Sr$_2$MnI$_6$ (P-31m, no. 162) by rVV10 (remark: doubtful) → average electron effective mass 2.77 m0
TiMoSe$_4$ (P-6m2, no. 187) by RPA@r2SCAN → E$_{form}$ -0.90 eV/atom
NiCu$_3$Ag$_2$ (P-3m1, no. 164), -1% uniaxial deformation along [0001] by PET-OMAD-S (machine-learned potential) → minimum optical phonon frequency ω$_{min}$ at the Γ point (imaginary modes negative) 52.72 cm-1
Ag2CdGeTe3Se (Cm) by PBEsol → mean atomic volume 29.7 A^3/atom